Formula; Case; Theory; Remark; Result
amorphous gallium-zinc oxide (2:1 Ga:Zn); "O atom (bonded to 2 Ga and 2 Zn; 3.64 Å from the defect) at interstitial H (charge -1; as a hydroxyl; nearest metals Ga at 2.5 Å, Zn at 2.5 Å, Ga at 2.5 Å, Ga at 2.7 Å and Ga at 2.8 Å)"; LAK on r²SCAN geometries; "such values missed their lab check; a learned potential made the glass; metals trap two of the electrons"; ¹⁷O quadrupolar coupling constant C_Q 2.63 MHz
amorphous indium-gallium oxide (2:1 In:Ga); "O atom (neighbours Ga at 1.86 Å (which has 4 O), Ga at 2.08 Å (4 O), In at 2.13 Å (5 O), In at 2.47 Å (6 O); 2.46 Å from the defect) at an O vacancy (charge 0; the missing O was bonded to 1 In and 2 Ga; nearest metals In at 1.8 Å, Ga at 1.8 Å, Ga at 2.7 Å, Ga at 3.0 Å and In at 3.6 Å)"; DFT-r2SCAN; "such values missed their lab check; a learned potential made the glass; the structure isn't a minimum in HSE06; it may ionize in a larger cell"; "¹⁷O quadrupolar coupling constant C_Q 3.95 MHz; EFG tensor asymmetry 0.43"
amorphous gallium-zinc oxide (5:1 Ga:Zn); "O atom (neighbours Ga at 1.87 Å (which has 5 O), Ga at 1.89 Å (6 O), Ga at 1.99 Å (4 O); 3.58 Å from the defect) at interstitial H (charge -1; as H on metal; nearest metals Ga at 1.6 Å, Zn at 2.0 Å, Ga at 3.1 Å, Zn at 3.1 Å and Zn at 3.2 Å)"; HSE06 on r²SCAN geometries; "such values missed their lab check; a learned potential made the glass; usually not the lowest form at this charge; includes a lasting rearrangement of the glass"; "¹⁷O quadrupolar coupling constant C_Q 4.27 MHz; EFG tensor asymmetry 0.59"
non-crystalline In–Ga–Zn oxide with [In]:[Ga]:[Zn] = 1:4:1; "O atom (bonded to 1 Ga and 3 Zn; to 1 Ga and 2 Zn without the defect; 2.63 Å from the defect) at an O vacancy holding one H (charge -1; as H on metal; the missing O was bonded to 1 In, 1 Ga and 1 Zn; nearest metals Zn at 2.2 Å, Ga at 2.2 Å, In at 2.5 Å, Ga at 2.8 Å and Zn at 3.1 Å)"; HSE06 on r²SCAN geometries; "such values missed their lab check; a learned potential made the glass; it may ionize in a larger cell; metals trap two of the electrons, and in HSE06 such forms are almost never as stable as charge +1"; ¹⁷O quadrupolar coupling constant C_Q -2.35 MHz